Calculations on Cl substituting for S in Pd3S4 [Fd-3m] (1 in 32) with OFR2 yield a density of states within about 0.4 eV of the Fermi level of 0.470 states/eV per atom.

With DFT (LDA), we obtain for Pb2RuBiO6 (lead ruthenium bismuth oxide) [#14] (remark: not the ground state) a density of states within about 0.4 eV of the Fermi level of 0.466 states/eV per atom, a spin polarisation near the Fermi level of 1.88 % and a largest spin moment on one atom of 1.115 μB.

With DFT (r2SCAN), we obtain for TiAl7 intermetallic [#225] a density of states within about 0.4 eV of the Fermi level of 0.567 states/eV per atom.

Calculations on ErCoGa5 intermetallic [#123] with DFT-PBEsol (remark: doubtful) yield a density of states within about 0.4 eV of the Fermi level of 1.071 states/eV per atom.

With DFT-PBEsol, we obtain for neutral V_Sc in Sc3Pt2Sn3 intermetallic [#157] (24-atom cell) a density of states within about 0.4 eV of the Fermi level of 0.458 states/eV per atom.

With DFT-PBEsol, we obtain for neutral V_Ni in Ni4AuAl3 intermetallic [#123] (32-atom cell) a density of states within about 0.4 eV of the Fermi level of 0.469 states/eV per atom.

With r2SCAN+SOC, we obtain for neutral Zn_La (site 1 of 2) in La3ZnO6 (lanthanum zinc oxide) [#36] (40-atom cell) a density of states within about 0.4 eV of the Fermi level of 0.954 states/eV per atom.

Calculations on neutral Se_S (site 4 of 6) in TaMoS3Se [#156] (36-atom cell) with rVV10 yield a density of states within about 0.4 eV of the Fermi level of 0.383 states/eV per atom.

With hybrid DFT (HSE06), we obtain for Ni2ZnPb4 intermetallic [#12] a density of states within about 0.4 eV of the Fermi level of 0.370 states/eV per atom.

With r2SCAN+SOC, we obtain for Au12Ag3Zn [P4/mmm] a density of states within about 0.4 eV of the Fermi level of 0.282 states/eV per atom.

Calculations on Mn3SiC [I4/mcm] with BEEF-vdW (remark: doubtful) yield a density of states within about 0.4 eV of the Fermi level of 0.630 states/eV per atom, a spin polarisation near the Fermi level of 3.26 % and a largest spin moment on one atom of 1.629 μB.

With DFT (r2SCAN), we obtain for Zr2Ni2Ag intermetallic [#127] a density of states within about 0.4 eV of the Fermi level of 0.710 states/eV per atom.

Calculations on Sb_Mo (site 2 of 2) in TiMo2S6 (titanium molybdenum sulfide) [#8] (1 in 6) with HSE06+D3(BJ) yield a density of states within about 0.4 eV of the Fermi level of 0.187 states/eV per atom.

Calculations on Ti2Al5 intermetallic [#2] with HSEsol yield a density of states within about 0.4 eV of the Fermi level of 0.415 states/eV per atom.

With TM, we obtain for La substituting for Y in YSc7 [Fm-3m] (1 in 4) a density of states within about 0.4 eV of the Fermi level of 1.809 states/eV per atom.

Calculations on a neutral Ba vacancy in Ba2Cu4SnGe3 [P-4m2] (30-atom cell) with hybrid DFT (HSE06) yield a density of states within about 0.4 eV of the Fermi level of 0.415 states/eV per atom.

Calculations on MgLa2Sn9 intermetallic [#123] with r2SCAN+D3(BJ) yield a density of states within about 0.4 eV of the Fermi level of 0.466 states/eV per atom.

With DFT-PBEsol, we obtain for Sn5HgSe6 (tin mercury selenide) [#12] a density of states within about 0.4 eV of the Fermi level of 0.295 states/eV per atom.

With DFT (r2SCAN), we obtain for As_Ge in ordered ScVGe0.5Si0.5 [#99] (1 in 4) a density of states within about 0.4 eV of the Fermi level of 0.600 states/eV per atom, a spin polarisation near the Fermi level of 3.71 %, a net spin moment of the cell of 4.934 μB and a largest spin moment on one atom of 0.285 μB.

Calculations on Zr6TiBi2 intermetallic [#189] with DFT (LDA) yield a density of states within about 0.4 eV of the Fermi level of 0.810 states/eV per atom.

With LAK, we obtain for Au_Ag (site 3 of 4) in Ag4Cu5 intermetallic [#156] (25% Au) a density of states within about 0.4 eV of the Fermi level of 0.285 states/eV per atom.

With DFT (r2SCAN), we obtain for a neutral Pt vacancy in Fe2Co2PtNi3 [Pmm2] (32-atom cell) a density of states within about 0.4 eV of the Fermi level of 0.642 states/eV per atom, a spin polarisation near the Fermi level of -58.48 %, a net spin moment of the cell of 48.42 μB and a largest spin moment on one atom of 3.258 μB.

Calculations on Re_V in A15 V3Pd (1 in 24) with DFT-PBEsol yield a density of states within about 0.4 eV of the Fermi level of 1.309 states/eV per atom.

With optB88-vdW, we obtain for Au_Sn in A15 Nb3Sn (1 in 8) a density of states within about 0.4 eV of the Fermi level of 1.140 states/eV per atom.